{"compound": "alpha-Al2O3", "system": "Ta on the Al site, charge -1, spin 3/2, about C3 symmetry, nucleus: Al with 6 O at 1.84 to 2.01 Å, 3.51 Å from the atom with the most spin, mean of 3 alike", "method": "HSE06", "remark": "the isotropic part lacks core polarization", "²⁷Al principal hyperfine constant A_ii (smallest in magnitude) [MHz]": 7.57, "intermediate-magnitude principal value of the ²⁷Al hyperfine tensor [MHz]": 7.67, "aluminum-27 A-tensor principal value with the largest magnitude [MHz]": 9.65}
{"compound": "baddeleyite-type HfO2", "system": "Li interstitial complexed with Ti on the Hf site, charge -1, spin 1, about C1 symmetry, nucleus: Ti with 7 O at 2.09 to 2.38 Å and 1 Li at 2.31 Å, part of the defect and with the most spin", "method": "PBEsol on HSE06 geometries", "remark": "transition-metal guests' couplings missed their lab check; the orbital term is left out, and may be large", "⁴⁷Ti anisotropic hyperfine coupling b (A∥ = a + 2b) [MHz]": -3.18}